DFT results

When amorphous Sn10Te90 is calculated with r2SCAN+rVV10 (remark: a learned potential made the glass), the harmonic heat capacity (100 K) is 0.170 J/(g K), the harmonic heat capacity (150 K) is 0.184 J/(g K), the harmonic heat capacity (200 K) is 0.189 J/(g K), the harmonic heat capacity (250 K) is 0.192 J/(g K), the harmonic heat capacity (300 K) is 0.193 J/(g K) and the harmonic heat capacity (400 K) is 0.195 J/(g K).